{"compound": "the gas-phase dissociation ZnHCl⁻ → ZnCl + H⁻", "method": "ωB97M-V//ωB97X-D3(BJ)", "remark": "not checked against measurements", "dissociation energy at 0 K [eV]": 2.91}
{"compound": "gas-phase elimination of an atomic chlorine anion from CCl₂I⁻ to leave CClI", "method": "ωB97M-V//ωB97X-D3(BJ)", "remark": "not checked against measurements", "dissociation energy at 0 K [eV]": 1.60}
{"compound": "gas-phase dissociation GaCl(NH3)⁻ (in loosely held pieces) → Ga(NH3)⁻ (as loosely held pieces) + Cl", "method": "ωB97M-V//ωB97X-D3(BJ)", "remark": "not checked against measurements; the ion is at best metastable; a dipole-bound anion wouldn't show in this basis", "dissociation energy at 0 K [eV]": 4.76}
{"compound": "the gas-phase dissociation BaMe⁻ → Ba + CH3⁻", "method": "ωB97M-V//ωB97X-D3(BJ)", "remark": "not checked against measurements", "dissociation energy at 0 K [eV]": 2.45}
{"compound": "gas-phase dissociation CH2FCH2F⁻ (in loosely held pieces) → CH2FCH2⁻ (as loosely held pieces) + F", "system": "parent molecule: 1,2-difluoroethane", "method": "ωB97M-V//ωB97X-D3(BJ)", "remark": "not checked against measurements; the ion is at best metastable; a dipole-bound anion wouldn't show in this basis", "dissociation energy at 0 K [eV]": 2.25}
{"compound": "gas-phase dissociation Si(iPr)F3⁺ → SiF3 + iPr⁺", "method": "ωB97M-V//ωB97X-D3(BJ)", "remark": "not checked against measurements", "dissociation energy at 0 K [eV]": 1.07}
{"compound": "gas-phase dissociation AlHMe⁺ → AlMe + H⁺", "method": "ωB97M-V//ωB97X-D3(BJ)", "remark": "not checked against measurements", "dissociation energy at 0 K [eV]": 8.84}
{"compound": "the gas-phase dissociation SbH2Ph⁻ → SbHPh + H⁻", "method": "ωB97M-V//ωB97X-D3(BJ)", "remark": "not checked against measurements; the ion is at best metastable", "dissociation energy at 0 K [eV]": 1.56}
{"compound": "the gas-phase dissociation SiF3Br⁺ → SiF2Br⁺ + F", "method": "ωB97M-V//ωB97X-D3(BJ)", "remark": "not checked against measurements", "dissociation energy at 0 K [eV]": 3.66}
{"compound": "gas-phase dissociation ZnEt(NCO)⁺ → Zn(NCO)⁺ + C2H5", "method": "ωB97M-V//ωB97X-D3(BJ)", "remark": "not checked against measurements", "dissociation energy at 0 K [eV]": 2.31}
{"compound": "the gas-phase dissociation MnS2⁺ (rearranged) → MnS + S⁺", "method": "ωB97M-V//ωB97X-D3(BJ)", "remark": "not checked against measurements; unsure, as CCSD(T) disagrees; spin-contaminated", "dissociation energy at 0 K [eV]": 5.43}
{"compound": "gas-phase dissociation CH2=CF⁺ → CF + CH2⁺", "system": "parent molecule: 1-fluorovinyl radical", "method": "ωB97M-V//ωB97X-D3(BJ)", "remark": "not checked against measurements", "dissociation energy at 0 K [eV]": 6.96}
{"compound": "gas-phase dissociation AlCl2(OtBu)⁺ → AlCl(OtBu)⁺ (rearranged) + Cl", "method": "ωB97M-V//ωB97X-D3(BJ)", "remark": "not checked against measurements", "dissociation energy at 0 K [eV]": 2.32}
{"compound": "the gas-phase dissociation SiMe3(OAc)⁺ → SiMe2(OAc)⁺ + CH3", "method": "ωB97M-V//ωB97X-D3(BJ)", "remark": "not checked against measurements", "dissociation energy at 0 K [eV]": 0.22}
{"compound": "the gas-phase dissociation TaMeCl2⁻ → TaCl2⁻ + CH3", "method": "ωB97M-V//ωB97X-D3(BJ)", "remark": "not checked against measurements; a ground state's spin is unsure", "dissociation energy at 0 K [eV]": 2.55}
{"compound": "the gas-phase dissociation SiHBr2I⁺ → SiHBrI⁺ + Br", "method": "ωB97M-V//ωB97X-D3(BJ)", "remark": "not checked against measurements", "dissociation energy at 0 K [eV]": 1.57}